Calculated properties

Calculations on a gain peak (mostly the rock of CH3 bonded to N; the higher in wavenumber of 2 such) in the infrared difference spectrum (after less before, reacting groups only, field normal to the surface, 20 cm-1 line width) of the step Si-H* + Hf(NEtMe)4 → Si-NEtMe* + HfH(NEtMe)3 on Si(100)-(2×1) with the dangling bond of each dimer atom saturated by H (lateral cell size 1.2 nm²) with r2SCAN+rVV10 (remark: not checked against measurements; the product may have lower forms) yield a gain in integrated IR intensity per cell, taken as that of one line of matching height of 4.9 km/mol.

With harmonic transition-state theory on rev-vdW-DF2, we obtain for the reaction Ru(CH2CHCHCH2)(PhEt)* → Ru(CH2CHCHCH)(PhEt)* + H* on Ru(10-15) precovered with 11.8 H per nm² (1.69 nm² cell, PhEt: ethylbenzene) (remark: this method missed its lab check on clean surfaces' barriers; an adsorbate's ring lies on the surface, and has nearly left its metal; the barrier may be too low, as DFT didn't follow the whole path; may be too fast, as any rise to the separated fragments isn't counted) a log10(kf/s⁻¹) at 200 °C of 6.8, a log10(kf/s⁻¹) at 300 °C of 7.9 and a log10(kf/s⁻¹) at 400 °C of 8.7.

With LDA, we obtain for zinc blende Zn0.67Mg0.33O with Al on 4.17% of the cation sites and compensating vacancies on 2.08% of the cation sites (stress-free, one quasi-random Zn29Mg16Al2O48 cell) (remark: not checked against measurements) an a of 4.491 Å.

Calculations on an ordered monolayer of the carboxylic acid C8H8O2 (R-COOH → RCOO* + H*, R = benzyl, H* on a surface anion) on uncoated GaN(101̄0) substrate (grafting density 3.04 molecules/nm², 1 per simulation cell) with BEEF-vdW on rev-vdW-DF2 geometries (remark: this kind of calculation missed its lab check; such changes were mostly too negative) yield a coating-induced vacuum level shift without band bending of -1.08 eV.